Calculated properties

GdCl2 (gadolinium dichloride) [R3m]; r²SCAN+D4; ΔHf -2.42 eV/atom
MnPoBr6 [C2]; r²SCAN+U+rVV10; ΔHf -0.80 eV/atom
TlHgF3 [Pnma], no spin; r²SCAN+rVV10; volume per atom 16.6 A^3/atom
Mg3P2 (magnesium phosphide) [P-3m1]; DFT-HSE06; computed bandgap 1.84 eV [measured: Mg3P2 (Ia-3): band gap 1.6 eV (approximate value)]
α-tellurium monoiodide; DFT-HSE06; computed bandgap 1.43 eV [measured: optical gap 1.0 eV (α, powder, diffuse reflectance)]
monoclinic nickel diphosphide [C2/c]; DFT-r2SCAN; magnetization M 0.00 μB/atom
YAc3Te6 [R-3c], compare: mixture; RPBE; volume V from the Hammer–Hansen–Nørskov functional (RPBE) 37.36 A^3/atom; energy of formation E_f at the RPBE level -1.514 eV/atom
K3AlZrBr10 [P1]; DFT-r2SCAN; crystal density 2.90 g/cm^3; energy relative to competing phases 26 meV per atom; atomisation energy per atom 3.39 eV/atom
CoO(OH) (cobalt oxyhydroxide) [Pmn21]; DFT-r2SCAN; crystal density 5.62 g/cm^3; energy relative to competing phases 15 meV per atom; atomisation energy per atom 4.42 eV/atom [measured: CoO(OH) (heterogenite, R-3m): density 4.931 g/cm³ (calculated from X-ray cell)]
1144-type CsSrFe4As4; r²SCAN+rVV10; magnetization M 0.00 μB/atom
CoPO4 (cobalt(III) phosphate) [Cmcm]; r²SCAN+U; volume per atom 10.6 A^3/atom
Er5Ga3 [P63/mcm]; DFT-r2SCAN; ΔHf -0.58 eV/atom
Ra2PbSn2S5 [P-1]; DFT-HSE06; computed bandgap 1.90 eV
TlEuSe2 [R-3m]; r²SCAN+rVV10; largest site-resolved magnetic moment 6.48 Bohr magnetons; Js 0.00 T; Fermi-level spin polarization magnitude 0.0 %; min(E_non-FM) − EFM -14 meV per magnetic atom
Rb2CuMo2Br9 [R3m]; DFT-r2SCAN; volume per atom 32.7 A^3/atom
NbReO6 [P21/m]; DFT-r2SCAN; crystal density 5.35 g/cm^3; energy relative to competing phases 0 meV per atom; atomisation energy per atom 6.06 eV/atom
Pt3Cu6Zn9P2 [Amm2]; DFT-r2SCAN; volume per atom 14.0 A^3/atom
Cd2PtS4 [Cmmm]; HSE06 with spin-orbit coupling; minimum direct gap minus fundamental gap from HSE06 with spin-orbit coupling 0.19 eV; HSE06 energy gap without minus with spin-orbit interaction -0.01 eV
AuVF7 [P1]; r²SCAN+U; computed bandgap 0.40 eV
Fe3Cr5S12 [P3]; DFT-r2SCAN; volume per atom 17.4 A^3/atom
NaLu2NbO6 [P21]; DFT-HSE06; magnetization M 0.00 μB/atom
EuBeSbO5 [C2/c]; the free ion's multiplets; free-ion μ_eff of the f ion at room temperature 3.1 Bohr magnetons
BiSbS2Cl2 [Pmc21]; DFT-r2SCAN; high-frequency dielectric constant ε∞ (r2SCAN) 6.85
CaBeF4 (calcium fluoroberyllate) [I41/amd]; DFT-HSE06; computed bandgap 10.26 eV
Mg3CoNi2 [Fd-3m], double counting: fixed, kelvin: 600; PBEsol+DMFT at 600 K with a fixed double counting, paramagnetic; band gap of the paramagnetic state from DMFT 0.0 eV; DFT+DMFT mass enhancement factor 1.8; Sommerfeld constant per formula unit calculated within DMFT 28.0 mJ/(mol K²); largest long-lived local moment of the paramagnet along a single axis from dynamical mean-field theory 0.6 Bohr magnetons; maximum instantaneous local moment along a single axis (DMFT) 1.49 Bohr magnetons
Li2FeTiO4 [Cm]; r²SCAN+U; magnetization M 0.00 μB/atom
Ga2TiBr6 [P63mc]; r²SCAN+D4; volume per atom 30.5 A^3/atom
RuVO2F6 [P21]; r²SCAN+U; volume per atom 12.8 A^3/atom
Ce2Co2In [P4/mbm], no spin; DFT-r2SCAN; volume per atom 19.4 A^3/atom
OsO2 (osmium dioxide) [P21/c]; DFT-r2SCAN; ΔHf -1.03 eV/atom [measured: OsO2 (P42/mnm): formation enthalpy -70.4 kcal/mol (298 K)]
CrB [Cmcm]; DFT-r2SCAN; crystal density 6.31 g/cm^3; energy relative to competing phases 8 meV per atom; atomisation energy per atom 5.25 eV/atom; N(EF) 0.63 per eV per atom [measured: density 6.17 g/cm³ (orthorhombic)]
K2HgPdF6 [Fm-3m]; DFT-HSE06; volume per atom 17.3 A^3/atom